tetragonal lead mercury hydride (Pb₂HgH₆) (space group I4/mmm)
functional: r²SCAN
density of states within about 0.2 eV of the Fermi energy: 0.160 states/eV per atom

monoclinic ZnSiO₃ (space group C2/m)
functional: GGA-PBE
effective mass of electrons: 0.37 m_0